VFe3N (Pm-3m) by optB88-vdW (remark: doubtful) → density of states within about 0.2 eV of the Fermi level 1.050 states/eV per atom, spin polarisation near the Fermi level -4.83 %, largest spin moment on one atom 1.632 μB
AuAg3In2 (P-6m2), +2.4% biaxial strain in the (0001) plane by PBEsol+D3(BJ) → calculated band gap 0.00 eV
B3 AlSb by r2SCAN meta-GGA (remark: doubtful: it includes the strain energy of another functional's geometry) → energy relative to the P1 structure -387.9 meV/atom
HfPbSiGeO8 (Imm2) by HSE06@PBE → calculated band gap 2.41 eV
half-Heusler TaFeSb, uniaxial strain ε = -1.5% along [110] by GLLB-SC (remark: doubtful) → hole mass (harmonic mean over directions) 1.044 m_e
NbMoN2 (P-3m1) by PET-MAD-S 1.6 (machine-learned potential) → shear modulus (Hill average) 193.7 GPa, Young's modulus (Hill average) 478.1 GPa, elastic constant C11 469.7 GPa, elastic constant C12 175.8 GPa, elastic constant C13 202.5 GPa, elastic constant C33 629.6 GPa
Li3Ge (Fm-3m) by GGA-PBE → bulk modulus 30 GPa
Ti2N2O (Cmc21), +1.5% uniaxial strain along [100] by GGA-PBE (remark: doubtful) → hole mass (harmonic mean over directions) 2.044 m_e
monoclinic In2Ge2O7, (001) biaxial strain, ε = -1.5% by PET-OMat-S (machine-learned potential) → energy relative to the unstrained cell 3.331 meV/atom, mean in-plane stress, positive in tension -2.715 GPa
InGaO3 (R-3), ε_biax = +1% in the (0001) plane, all other strains zero by r2SCAN meta-GGA → hole mass (harmonic mean over directions) 1.920 m_e, energy relative to the unstrained cell 3.194 meV/atom, mean in-plane stress, positive in tension 4.846 GPa
ordered Cd0.6Zn0.4Se (R3m), (11-20) biaxial strain, ε = +0.5% by r2SCAN meta-GGA → strain normal to the (11-20) plane -0.480 %
ordered SnS1.25Se0.75 (P3m1), (0001) biaxial strain, ε = +0.8% by PBE+D3(BJ) → strain normal to the (0001) plane -0.674 %